DFT results

According to r²SCAN+rVV10, Cs5ClF4 in C2/m has an average Bader volume of Cs of 35.9 Å³, an average Bader volume of Cl of 35.4 Å³ and an average Bader volume of F of 18.4 Å³. At the r2SCAN level, YAgAu in I4mm shows a L* (CIELAB colour) of 78, a colour parameter a* of -2, a b* value of 5 and a metric chroma C*ab of 5. According to r²SCAN+rVV10, Ba2SrIr in Immm has a ΔHf of -0.17 eV/atom. According to r2SCAN, Ba8Sr2Ag in C2/m has a Vzz at the Sr nucleus of 1.98 ×10²¹ V/m², a ηQ(Sr) of 0.43, a magnitude of e²qQ/h at the Sr site of 14.6 MHz, a frequency of the uppermost Sr NQR line of 2.39 MHz, a Vzz at the Ag nucleus of -3.06 ×10²¹ V/m² and a ηQ(Ag) of 0.53. According to r2SCAN, MnFe6Co in R-3m has a Mn 3d partial density of states at the Fermi level per eV per Mn atom of 0.51, a Fe 3d partial density of states at the Fermi level per eV per Fe atom of 0.37 and a Co 3d partial density of states at the Fermi level per eV per Co atom of 0.14. According to r2SCAN, SrPt3ZnB in P6/mmm has an ε2^inter(0.5 eV) of 33, an ε2^inter(0.75 eV) of 34, an ε2^inter(1 eV) of 36, an ε2^inter(1.25 eV) of 28, an ε2^inter(1.5 eV) of 19 and an ε2^inter(2 eV) of 16. At the r²SCAN+U level, MnCr3P6Te2O24 in P1 shows an average Bader volume of Mn of 10.2 Å³, an average Bader volume of Cr of 7.7 Å³, an average Bader volume of P of 2.9 Å³, an average Bader volume of Te of 19.7 Å³ and an average Bader volume of O of 15.0 Å³. At the r2SCAN level, AgHg2GaF8 in C2/m shows a valence-band separation Ev1 − Ev2 of 0.69 eV.